DFT results

Task: estimate the rigid-ion Morse (force field) result for Ba2TiSnO6 (space group Fm-3m).
Answer: energy relative to the composition-weighted average of BaTiO3 and BaSnO3 in their Pm-3m forms -4.993 meV per atom